Calculated properties

Q: What does r2SCAN+rVV10 give for Zr2CS MAX phase [P63/mmc]?
A: The width of the energy window where the principal components of Re ε differ in sign is 0.00 eV, the chroma √(a*² + b*²) is 7, the lightness in CIE L*a*b* colour space is 73, the a* (redness/greenness) is 1, the yellowness (b*) is 7 and the lowest of the three principal plasma energies is 2.48 eV.

Q: What does r²SCAN give for Ga1 Mg2 Pt1 [Fm3̄m]?
A: The width of the energy window where the principal components of Re ε differ in sign is 0.00 eV, the chroma √(a*² + b*²) is 4, the lightness in CIE L*a*b* colour space is 94, the a* (redness/greenness) is -1, the yellowness (b*) is 4 and the lowest of the three principal plasma energies is 8.40 eV.